Computed values

HCOOH* → CHOH* + O* on acac-precovered Rh(211) (1.7 acac/nm²), 1.78 nm² cell, acac: acetylacetonate by r2SCAN+rVV10//rev-vdW-DF2 (remark: not checked against measurements; the slab's lower magnetic state isn't used) => reaction energy at infinite separation of the adsorbed species -0.25 eV